Computed values

r²SCAN gives Au5 Ge2 Sr1 [Immm, #71] a volume-specific absorption cross-section σ_abs/V of a small sphere in H₂O (400–700 nm) of 20 μm²/μm³ and a volume-specific absorption cross-section σ_abs/V of a small sphere in H₂O (700–1350 nm) of 5.9 μm²/μm³.

r²SCAN gives Al1 Au1 Ni1 Zr1 [P6_3mc, #186] a volume-specific absorption cross-section σ_abs/V of a small sphere in H₂O (400–700 nm) of 10 μm²/μm³ and a volume-specific absorption cross-section σ_abs/V of a small sphere in H₂O (700–1350 nm) of 6.2 μm²/μm³.

r2SCAN+rVV10 predicts that Te4 Zr3 [C2/m, #12] has a volume-specific absorption cross-section σ_abs/V of a small sphere in H₂O (400–700 nm) of 12 μm²/μm³ and a volume-specific absorption cross-section σ_abs/V of a small sphere in H₂O (700–1350 nm) of 10 μm²/μm³.

r²SCAN predicts that As2 Ba1 O1 Sc2 [P4/mmm, #123] has a volume-specific absorption cross-section σ_abs/V of a small sphere in H₂O (400–700 nm) of 8.5 μm²/μm³ and a volume-specific absorption cross-section σ_abs/V of a small sphere in H₂O (700–1350 nm) of 5.2 μm²/μm³.